Calculated properties

When As1 H1 Sr1 in P2₁/m (ε_biax = -1.6% in the (010) plane) is calculated with DFT-PBEsol, the calculated band gap is 0.2 eV. We ran HSE12s on Br1 I1 Pb1 in R-3m (+2% equibiaxial strain in (0001), other strain components zero) and found that its calculated band gap is 2.8 eV.